Computed values

TaMoS2Te2, tungsten replacing tantalum in a sheet, 1-in-6 replacement / HSEsol (remark: doubtful) / WF: 5.0 eV